Computed values

1. Pd2Si (10-10)/Tm (10-11) stack: r²SCAN+rVV10 W_sep 3.81 J/m², shortest interfacial contact distance 2.69 angstrom, contact potential difference Φ(Pd2Si) − Φ(Tm) 1.39 eV
2. BP (110)/HfSiO4 (101) stack: r²SCAN+rVV10 W_sep 0.82 J/m², shortest interfacial contact distance 1.61 angstrom, interface dipole 2.24 eV